Formula & Space group & Case & Method & Remark & Solution energy at the highest saddle point, relative to bulk Cr [eV] \\
\hline
MoSi$_2$ & I4/mmm & interstitial chromium (Cr$_{\mathrm{i}}$) diffusion & optB86b-vdW on r²SCAN geometries & not checked against measurements; may not be converged with the cell's size & 6.59 \\